First-principles data

bare Pt(111), trimethoxy(propyl)silane adsorbed, 1.07 nm² cell by r2SCAN+rVV10 (remark: its electronic state is in doubt) -> shortest distance from the molecule's O to the surface's Pt 2.37 Å, net Bader charge of the adsorbed molecule 0.09 e